| Formula | Space group | Theory | Wavenumber of the softest optical mode at Γ across the two spin configurations [1/cm] | Zone-center phonon frequency shift due to spin-phonon coupling [1/cm] |
|---|---|---|---|---|
| CsFeP2O7 | P21/c | r²SCAN+U | 43 | 2 |